* bare amorphous InGaZnO4, surface In atom (bonded to 3 O, and to C of the adsorbate; 0.6 Å below the adsorbate-free surface's top heavy atom) beside reacted InEt3 (split into C4H10In (on O) and C2H5 (on In)), coverage 0.86 per nm²: PBEsol ΔSCF on r²SCAN+rVV10 geometries (remark: its lab check passed, but had no case like this; one small patch, and a learned potential made the glass; its calibration, in a metal, may not carry over; other products may be lower) EB(In 3d5/2) (adsorbate-free surface E_vac = 0, calibrated to one experimental line) 450.23 eV
* hydroxylated monoclinic ZrO₂ (1̄11) surface with a bridging OH density of 4.5 nm⁻², reaction O-H* + HfCl4 → O-HfCl3* + HCl at a full inhibitor layer of aniline (bound by aniline + OH* → C6H6N* + H2O; 2.3 per nm²), less one molecule per cell,, in-plane cell area 1.33 nm², pressure of the gas 10 Pa: transition-state theory on rev-vdW-DF2//r²SCAN+rVV10 (remark: not checked against measurements; from a constrained structure, not a true saddle; the separated products may be too high; the true top may be higher; with estimated vibrations) log10 of the net turnover frequency in s⁻¹ at 150 °C, neglecting competing reactions 3.4, log10 of the net turnover frequency in s⁻¹ at 250 °C, neglecting competing reactions 4.1, log10 of the net turnover frequency in s⁻¹ at 350 °C, neglecting competing reactions 4.1
* adatom of aluminum on the D022 Al₃Ta(101) surface whose top layer is aluminum, bulk-truncated surface, most stable termination: r²SCAN + transition-state theory with r²SCAN vibrations (remark: this method missed its lab check on pure metals' adatoms; this ideal face wouldn't be stable in equilibrium) log10 of the single-defect diffusivity in the [010] direction in cm² s⁻¹ at 300 °C -9.0
* alpha-quartz SiO2 in P3221, Re on Si's site: hybrid DFT (HSE06) nearest-neighbour Re–O distance, charge state +2 1.76 Å, rhenium displacement from the lattice site in the +2 charge state 0.01 Å, nearest-neighbour Re–O distance, charge state +1 1.82 Å, rhenium displacement from the lattice site in the +1 charge state 0.04 Å, nearest-neighbour Re–O distance, charge state 0 1.85 Å, rhenium displacement from the lattice site in the 0 charge state 0.06 Å
* W interstitial in a-TaN, relaxed from the largest voids, site-averaged: PBEsol on r²SCAN geometries (remark: the same calculation in r2SCAN missed its lab check; a learned potential made the glass; other atoms move most in some hops; the glass settled further at some sites; some hops end in hardly any well; single hops understate the barrier to diffusion) Em of the easiest single hop 1.91 eV, saddle-point solution energy of the lowest-barrier hop vs. bulk W 2.70 eV
* the gas-phase reaction CH3C(CH2)NC(CH3)NCCH2 → CH3C(CH2)NCCH2 + CH2CNH: transition-state theory on r²SCAN-D4//PBE0-D3(BJ) with Lindemann falloff (remark: the same calculation in ωB97M-V missed its lab check on main-group rates) log10(k_uni/s⁻¹) at 300 °C, 100 Pa N₂ buffer gas -5.7
* the 180° domain wall on (10-10) in wurtzite SiC, the zigzag inversion boundary IDB*, at -4% biaxial strain across the polar axis: LDA on r²SCAN+rVV10 geometries (remark: not checked against measurements; the path didn't fully converge) activation energy per unit area for moving the entire domain wall one step 1223.0 mJ/m²
* baddeleyite-type hafnium(IV) oxide, Oᵢ–Hᵢ pair, charge 0, spin 1/2, about C1 symmetry, nucleus: Hf with 8 O at 2.04 to 2.30 Å, 2.18 Å from the atom with the most spin: r²SCAN on HSE06 geometries (remark: this charge is never the stable one) atomic spin population (Voronoi partitioning) -0.007 electrons
* Rh(111) with adsorbed cyclo-C(CH₂CH₃)CH₂CH₂CHCH: RPBE//rev-vdW-DF2 (remark: the same calculation in rev-vdW-DF2 missed its lab check) E_f (vs. CH₄(g), H₂(g)) 7.34 eV
* bare Mo(110), reaction MoOCl4 → MoCl4* + O* at a full inhibitor layer of butanal (bound by butanal → C4H7O* + ½ H2; 5.9 per nm²), 1.54 nm² cell, gas at 10 Pa: transition-state theory on r²SCAN+rVV10 (remark: not checked against measurements; a product has no bond to the surface, and might desorb; an unconfirmed saddle; each molecule is taken to wait as the bound ion; its electronic state is in doubt; the adsorbed precursor is ionized, so this holds only at about one per cell; the product can fall back, so it assumes a further step that takes 1 s; with estimated vibrations) log10 of the net turnover frequency in s⁻¹ at 250 °C, neglecting competing reactions -6.5, log10 of the net turnover frequency in s⁻¹ at 400 °C, neglecting competing reactions -2.4, log10 of the net turnover frequency in s⁻¹ at 550 °C, neglecting competing reactions -2.3
* AlFI2 adsorbed on Al-terminated γ-TiAl(110): r²SCAN+rVV10//rev-vdW-DF2 (remark: the same calculation in rev-vdW-DF2 missed its lab check on binding energies; some starts fell apart, so it may be short-lived; the slab's lower magnetic state isn't used) harmonic ΔG_ads at 200 °C, 10 Pa -1.18 eV, harmonic ΔG_ads at 300 °C, 10 Pa -0.90 eV, harmonic ΔG_ads at 400 °C, 10 Pa -0.63 eV
* otherwise clean Si(111)-2x2 adatom structure, reaction Cl* + H* → HCl(g) (recombinative desorption) at an adatom and the nearest rest atom (Si-Cl and Si-H), A = 1.54 nm² per surface cell: r²SCAN+rVV10 (remark: not checked against measurements) reaction energy with products at infinite separation 2.68 eV, E_rxn, adsorbed final state, no desorption 2.28 eV, desorption energy of the gaseous product 0.40 eV